DFT results

Compound & Symmetry & Functional & Remark & Result \\
\hline
NbZrN₂ & P6̄m2 & DFT-PBE & - & density of states within about 0.2 eV of the Fermi energy 0.392 states/eV per atom; mean Fermi speed 4.161 10⁵ m/s \\
Ni₃Pt₃Fe₂ & P4̄m2 & DFT-PBEsol & doubtful & density of states within about 0.2 eV of the Fermi energy 0.885 states/eV per atom \\